{"compound": "α-cristobalite SiO₂(101) with 4.9 OCH₃ per nm² and adsorbed H₂O", "system": "undissociated, 0.61 molecules/nm²", "method": "r2SCAN+rVV10", "remark": "at best metastable, as a reacted form is lower in r2SCAN+rVV10", "shortest hydrogen-to-acceptor distance, O-H···O, with the H from the adsorbate [Å]": 1.90, "largest change in O-H bond length on adsorption [Å]": 0.008}